gas-phase reaction of the rhodium amidinate complex Rh(Me-amd)(CO)2 with CH3 to form Rh(CH3NC(CH2)NCH3)(CO)2 and CH4, Me-amd: N,N'-dimethylacetamidinate; ωB97M-V//ωB97X-D3(BJ); Eckart tunneling factor at the highest transition state (100 °C): 9.1; Eckart tunneling factor at the highest transition state (200 °C): 3.6; Eckart tunneling factor at the highest transition state (300 °C): 2.4; Eckart tunneling factor at the highest transition state (400 °C): 1.9
c(4×4)β reconstruction of clean GaAs(001), reaction In(CH3)3(g) → In(CH3)2* + CH3* (dissociative adsorption) at the two atoms of one dimer (bare As and bare As), middle dimer in its block, cell area 1.28 nm²; r2SCAN+rVV10; In-As distance at the transition state (a bond that the reaction forms): 4.35 Å; C-As distance at the transition state (a bond that the reaction forms): 2.36 Å; In-C distance at the transition state (a bond that the reaction breaks): 2.54 Å; lower bound on the transition state's imaginary frequency: 233 cm-1